DFT results

When the (010) facet of monoclinic Cu2SiS3 (slab thickness = 16.6 Å) is calculated with MGGAC, the valence band maximum below the vacuum level is 5.61 eV.
We ran rVV10 on a sheet of HfPt2S6 [R-3, no. 148] (2 ML) and found that its valence band maximum below the vacuum level is 6.24 eV.
We ran HSE12 on the (100) facet of SrMoO4 [Cmcm, no. 63] (slab thickness = 3.8 Å) and found that its valence band maximum below the vacuum level is 8.60 eV.
We ran PBEsol on the (110) facet of Bi2Ti2O7 [C2/m, no. 12] (slab thickness = 5.6 Å) and found that its valence band maximum below the vacuum level is 6.71 eV.